Calculated properties

ordered In0.5Ga0.5As0.5Sb0.5 in #11
functional: r2SCAN meta-GGA
volume: 24.7 Å^3/atom

Ta2Li in #11, fixed Ta2Cu cell
functional: DFT (PBEsol)
near-Fermi-level density of states (DOS, window half-width ≈ 0.2 eV): 1.060 states/eV per atom

ordered CdS0.8Se0.2 in #160
functional: r2SCAN meta-GGA
lowest optical phonon frequency at Γ (imaginary shown as negative): 26.38 1/cm

ordered Co2Ge0.5Si0.5 in #123
functional: AM05
formation enthalpy: -0.09 eV per atom